We ran r2SCAN+rVV10 on the (01-12) surface of BAs in R-3m and found that its surface energy per unit area is 1.40 J m⁻².
We ran r2SCAN on TlInSe2 in R-3m and found that its bulk modulus K is 46 GPa.